Compound	Symmetry	Functional	net magnetization [μB per atom]
ZnVP2O7	P21/c	r²SCAN+U	0.00
CeCl3·7H2O	P-1, no. 2	r²SCAN+rVV10	0.04